DFT results

[RPBE] Sn diffusion in bulk Rh (remark: the same calculation in r2SCAN missed its lab check): activation energy for diffusion (including any defect formation energy) = 3.17 eV
[r2SCAN] H diffusion along the Σ3 (112)[1-10] symmetric tilt grain boundary in fcc Cu (remark: this method missed its lab check): Q along [1-10] (formation + migration) = 0.18 eV, Q along [11-1] (formation + migration) = 0.43 eV, minimum activation energy over directions, referenced to bulk diffusion = -0.18 eV, difference between grain-boundary and bulk activation energies plus segregation energy (lowest-barrier direction) = -0.25 eV
[RPBE] F diffusion along the coincidence interface of Rh(111) with bcc Ta(110), matched at 6:5 surface cells, rotated by 19.5°, Ta strained by -0.4% and -2.4% (remark: the same calculation in r2SCAN missed its lab check; an idealized interface; the defect probably lies lower away from the interface): Q along [-101] (formation + migration) = 0.61 eV
[PBEsol] O diffusion along the coincidence interface of Cu(111) with Ta-terminated trigonal Ta2N(0001), matched at 13:9 surface cells, rotated by 13.9°, Ta2N strained by -1.2% and -1.2% (remark: the same calculation in r2SCAN missed its lab check; an idealized interface): Q along [-101] (formation + migration) = 1.38 eV, Q along [1-21] (formation + migration) = 1.38 eV, minimum activation energy over directions, referenced to bulk diffusion = 0.81 eV, difference between grain-boundary and bulk activation energies plus segregation energy (lowest-barrier direction) = -1.70 eV
[r2SCAN] H diffusion along the Σ13 (510)[001] symmetric tilt grain boundary in bcc Mo (remark: this method missed its lab check): Q along [001] (formation + migration) = 0.33 eV, Q along [1-50] (formation + migration) = 1.19 eV, minimum activation energy over directions, referenced to bulk diffusion = 0.16 eV, difference between grain-boundary and bulk activation energies plus segregation energy (lowest-barrier direction) = -0.84 eV
[RPBE] W diffusion along the Σ7 (0001) twist grain boundary in hcp Ru (remark: the same calculation in r2SCAN missed its lab check): Q along [3-1-20] (formation + migration) = 3.27 eV, Q along [-15-40] (formation + migration) = 3.27 eV, minimum activation energy over directions, referenced to bulk diffusion = -1.64 eV, difference between grain-boundary and bulk activation energies plus segregation energy (lowest-barrier direction) = -1.75 eV
[RPBE] Zr transport along the coincidence interface of Cu(111) with Ru(0001), matched at 13:12 surface cells, rotated by 16.1°, Ru strained by -2.7% and -2.7% (remark: the same calculation in r2SCAN missed its lab check; an idealized interface): Q along [-101] (formation + migration) = 1.37 eV, Q along [1-21] (formation + migration) = 1.37 eV, minimum activation energy over directions, referenced to bulk diffusion = -0.01 eV, difference between grain-boundary and bulk activation energies plus segregation energy (lowest-barrier direction) = -1.07 eV
[PBEsol] S diffusion along the coincidence interface of Rh(111) with Si-terminated 3C-SiC(111), matched at 4:3 surface cells, rotated by 30°, SiC strained by 0.7% and 0.7% (remark: the same calculation in r2SCAN missed its lab check; an idealized interface): Q along [-101] (formation + migration) = 2.08 eV, Q along [1-21] (formation + migration) = 2.08 eV, minimum activation energy over directions, referenced to bulk diffusion = -0.43 eV, difference between grain-boundary and bulk activation energies plus segregation energy (lowest-barrier direction) = -1.04 eV
[r2SCAN] diffusion of O along the Σ9 (221)[1-10] symmetric tilt grain boundary of fcc Ag (remark: this method missed its lab check): Q along [1-10] (formation + migration) = 0.17 eV, Q along [11-4] (formation + migration) = 0.90 eV, minimum activation energy over directions, referenced to bulk diffusion = -0.30 eV, difference between grain-boundary and bulk activation energies plus segregation energy (lowest-barrier direction) = -0.96 eV
[PBEsol] Al diffusion along the coincidence interface of Ru(0001) with N-terminated TiN(111), matched at 16:13 surface cells, rotated by 13.9°, TiN strained by 0.3% and 0.3% (remark: the same calculation in r2SCAN missed its lab check; an idealized interface): Q along [2-1-10] (formation + migration) = 3.71 eV, Q along [01-10] (formation + migration) = 3.71 eV, minimum activation energy over directions, referenced to bulk diffusion = -1.33 eV, difference between grain-boundary and bulk activation energies plus segregation energy (lowest-barrier direction) = -2.33 eV
[r2SCAN] Cl diffusion along the coincidence interface of W(001) with TiN(001), matched at 8:9 surface cells, rotated by 45°, TiN strained by -0.2% and -0.2% (remark: this method missed its lab check; an idealized interface): Q along [010] (formation + migration) = 2.89 eV
[PBEsol] W diffusion along the coincidence interface of Mo(110) with Ti-terminated TiN(111), matched at 14:13 surface cells, rotated by 0.8°, TiN strained by 0.2% and -2.7% (remark: the same calculation in r2SCAN missed its lab check; an idealized interface): Q along [-111] (formation + migration) = 4.26 eV, Q along [1-12] (formation + migration) = 4.26 eV, minimum activation energy over directions, referenced to bulk diffusion = -0.21 eV, difference between grain-boundary and bulk activation energies plus segregation energy (lowest-barrier direction) = -0.20 eV